First-principles data

crystal & symmetry & system & theory & result \\
\hline
NaTlMoBr6 & P-31c & - & r2SCAN+U+rVV10 & separation of the two highest valence bands in the VBM spin channel 0.70 eV \\
V$_5$Mo$_4$Cr$_2$ & P-1 & - & r2SCAN & ρλ product along the least favorable axis 15.2 ×10⁻¹⁶ Ω m² \\
ScCo4Sn2Ge4 & I-42m & - & r2SCAN & DOS at E$_F$ 0.44 per eV per atom \\
EuAg$_5$ & P6/mmm & - & r2SCAN & formation energy from the elements -0.17 eV per atom \\
BiMn$_2$PtO$_8$ & Cmmm & - & r2SCAN+U & elastic shear modulus 84.9 GPa; elastic modulus 224 GPa; negative ratio of transverse to axial strain 0.32; D$_{calc}$ 8.06 g/cm³; bulk modulus −V(∂P/∂V) 204 GPa; universal anisotropy 2.8 \\
Sr2AmNbO6 & P21/c & - & r2SCAN & formation energy from the elements -3.18 eV per atom \\
SrRh$_2$O$_4$ & Pmmn & - & r2SCAN & avg. Bader vol. (Sr) 18.2 Å³; avg. Bader vol. (Rh) 12.2 Å³; avg. Bader vol. (O) 12.8 Å³ \\
Fr2AsBr5 & I4mm & - & r2SCAN+rVV10 & conduction-band effective mass 0.93 m0 \\
CsVO$_2$(NO$_3$)$_2$ & P2$_1$2$_1$2$_1$ & - & r2SCAN & n(Cs 5p) per atom summed over filled states 6.0; band center ε_5p − E$_{VBM}$ of occupied Cs states -5.44 eV; n(V 3d) per atom summed over filled states 2.9; band center ε_3d − E$_{VBM}$ of occupied V states -3.32 eV; n(N 2p) per atom summed over filled states 1.8; band center ε_2p − E$_{VBM}$ of occupied N states -7.56 eV \\
V$_3$Sb$_2$S$_6$ & P6$_3$/mcm & - & r2SCAN & formation energy from the elements -0.85 eV per atom \\
rock-salt ThAs & - & - & r2SCAN+rVV10 & CIE 1976 lightness 53; CIE 1976 a* coordinate 3; yellowness (b*) -12; CIELAB chroma 12 \\
MgHf$_4$GaC$_2$ & P-6m2 & - & r2SCAN & reflectance (λ = 450 nm) 40 %; reflectance (λ = 550 nm) 41 %; reflectance (λ = 633 nm) 51 %; reflectance (λ = 650 nm) 53 % \\
CdMn$_5$Cl$_{12}$ & C2/m & - & r2SCAN+U+rVV10 & conduction-band effective mass 2.00 m0 \\
Nd$_2$Si$_2$O$_7$ & P2$_1$/c & - & r2SCAN & mean net atomic charge of Nd from Bader analysis 2.31 e; mean net atomic charge of Si from Bader analysis 3.31 e; mean net atomic charge of O from Bader analysis -1.60 e \\
BaAuAl2 & R3m & - & r2SCAN & total DOS at the Fermi energy calculated with SOC 0.61 per eV per atom \\
Ba$_2$CaF$_6$ & Immm & - & r2SCAN shifted to the HSE06 gap & refractive index in the long-wavelength limit 1.50; high-frequency dielectric constant 2.25; refractive index at 589 nm 1.51; optical birefringence (λ → ∞) 0.005; birefringence at 589 nm 0.005; Abbe number (ν$_d$) 93 \\
Ti$_6$MoIn$_5$ & C2/m & - & r2SCAN & PDOS(E$_F$) of titanium 3d orbitals per eV per atom of Ti 0.94; PDOS(E$_F$) of molybdenum 4d orbitals per eV per atom of Mo 0.42; PDOS(E$_F$) of indium 5s orbitals per eV per atom of In 0.015; PDOS(E$_F$) of indium 5p orbitals per eV per atom of In 0.16 \\
CoNbTe$_5$ & Cmcm & - & r2SCAN+rVV10 & mean net atomic charge of Co from Bader analysis 0.10 e; mean net atomic charge of Nb from Bader analysis 1.24 e; mean net atomic charge of Te from Bader analysis -0.27 e \\
La$_6$IrSe$_5$ & C2/m & recoil-free γ-ray resonance absorption by iridium-193 & r2SCAN+rVV10 & Ir isomer shift δ (vs. Ir metal) 3.52 mm/s \\
ZrTi2Pd4Sb4 & Pm & - & r2SCAN & electric field gradient (EFG) V$_{zz}$ at zirconium nuclei -4.53 ×10²¹ V/m²; EFG asymmetry parameter η at the Zr site 0.89; size of the Zr NMR quadrupolar coupling C$_Q$ 19.3 MHz; highest nuclear quadrupole resonance frequency of zirconium 5.19 MHz \\
Tb2Co3Ga9 & Cmcm & - & r2SCAN & DOS at E$_F$ 0.36 per eV per atom \\
TaNbNi & Fddd & - & r2SCAN & real part ε$_1$ of the complex permittivity for 633 nm light -2.7; ε″(633 nm) 25 \\
YAl$_6$ & P4/nbm & - & r2SCAN & elastic shear modulus 33.6 GPa; elastic modulus 87.8 GPa; negative ratio of transverse to axial strain 0.31; D$_{calc}$ 3.08 g/cm³; bulk modulus −V(∂P/∂V) 73.6 GPa; universal anisotropy 4.6 \\
TlPdPaSe$_3$ & Cmcm & - & r2SCAN+rVV10 & conduction-band density-of-states effective mass 18 m0; conduction band effective density of states N$_c$ at 300 K 1.9e+21 per cm³; energy separation between the two lowest conduction bands 0.00 eV; effective mass of holes 2.5 m0; hole density-of-states effective mass 3.1 m0; valence-band effective DOS at 300 K 1.3e+20 per cm³ \\
VWO$_4$ & Pna2$_1$ & - & r2SCAN+U shifted to the HSE06 gap & refractive index in the long-wavelength limit 3.55; high-frequency dielectric constant 12.6; refractive index at 589 nm 2.23; optical birefringence (λ → ∞) 0.382; birefringence at 589 nm 0.804; direct-transition absorption onset at α = 1 × 10⁴ cm⁻¹ 0.48 eV \\
K$_3$CaV$_2$O$_8$ & C2/m & - & r2SCAN & size of the V NMR quadrupolar coupling C$_Q$ 1.58 MHz; highest nuclear quadrupole resonance frequency of vanadium 0.339 MHz \\
Sr3SnRuO7 & I4mm & - & r2SCAN & slope of ln(magnetic moment) vs. ln(volume) 0.44; bulk modulus −V(∂P/∂V) 147 GPa \\
TlRuO$_4$Cl & C2/m & - & r2SCAN+rVV10 & shortest Ru–O bond length 1.68 Å; shortest Tl–O bond length 2.37 Å; shortest Tl–Cl bond length 2.58 Å \\
ZnNiAl$_4$O$_8$ & R3m & - & r2SCAN+U & avg. Bader vol. (Zn) 10.2 Å³; avg. Bader vol. (Ni) 10.5 Å³; avg. Bader vol. (Al) 3.2 Å³; avg. Bader vol. (O) 12.4 Å³ \\
AgAu$_3$Si & Amm2 & - & r2SCAN & ε″ (interband, 0.5 eV) 98; ε″ (interband, 0.75 eV) 87; ε″ (interband, 1 eV) 53; ε″ (interband, 1.25 eV) 35; ε″ (interband, 1.5 eV) 25; ε″ (interband, 2 eV) 18 \\
Ba$_2$BiIrO$_6$ & Fm-3m & - & r2SCAN & slope of ln(magnetic moment) vs. ln(volume) 0.07; bulk modulus −V(∂P/∂V) 142 GPa \\
Fe$_5$Al$_2$SiB$_2$ & Pm & - & r2SCAN & ω$_p$ 1.45 eV; square root of the mean-square Fermi velocity 1.61 ×10⁵ m/s; ρλ 40.9 ×10⁻¹⁶ Ω m²; smallest intraband plasma frequency 1.12 eV; Drude plasma energy (maximum over directions) 1.92 eV; best-axis ρλ 25.4 ×10⁻¹⁶ Ω m² \\